Simulation summary

| Formula | Space group | System | Theory | N(E) within ~0.2 eV of E$_F$ [states/eV per atom] |
|---|---|---|---|---|
| Ti$_2$SiTe$_6$(010) slab | C2/m | 5.4 Å film | revPBE | 0.879 |
| δ′-NbN(10-10) slab | P6$_3$/mmc | 7.7 Å film | rev-vdW-DF2 | 0.469 |